formula, space group, system, theory, remark, theoretical energy gap [eV]
VNb2CN2, P-3m1, -, PBE, -, 0.00
Cd3S2Se, C2/m, -2.4% biaxial strain in the (001) plane, PBE, doubtful: the gap is so narrow that the bands may be crossed or inverted, 0.12